With hybrid DFT (HSE06), we obtain for the magnesium–sulfur complex (Mg_Ga–S_N) in GaN an Eb for Fermi level at the valence band maximum (positive means attraction) of 0.51 eV, an Eb for Fermi level in the middle of the gap (positive means attraction) of 0.64 eV, an Eb for Fermi level at the conduction band minimum (positive means attraction) of 0.64 eV and an Eb for neutral defects (positive means attraction) of 3.71 eV.